According to GGA-PBEsol, the band of the Si-H stretch of SiH bonded to three Si (2 modes per cell) at the reacting site after the step SbH3(g) → SbH2* + H* (at two bonded surface atoms (bare Si and bare Si)) on otherwise H-covered Si(110) (1.3 nm² cell) (remark: the product may have lower forms) has a mean length of the stretching bonds of 1.511 Å. According to r2SCAN+rVV10, the band of the O-H stretch of weakly hydrogen-bonded OH bonded to Hf and Si (one mode per cell) at the reacting site after the step O-HfCl3* + H2S → O-HfCl2(SH)* + HCl (earlier: HfCl4 binds at O-H and loses Cl as HCl) on Q³ α-cristobalite SiO₂(101) surface (4.9 SiOH nm⁻²) (1.6 nm² cell) (remark: the product may have lower forms) has a mean length of the stretching bonds of 0.975 Å, a Cartesian force constant between the bond's two atoms (along the bond) of 44.1 eV/Å² and a hydrogen-bond length from H to O of 2.31 Å.